* Mo3 Nb1 O11 (No. 8): r²SCAN net magnetization 0.00 μB per atom
* LuRuO4 (C2/c): r²SCAN atomic volume 11.4 Å³ per atom